Calculated properties

According to PET-OMAD-S (machine-learned potential), Li5PS4Cl2 (Amm2) (-1% biaxial strain in the (001) plane) has a volume of 17.8 Å^3/atom.
At the SevenNet-0 (machine-learned potential) level, In2AuNi3 (#107) shows a volume of 16.3 Å^3/atom.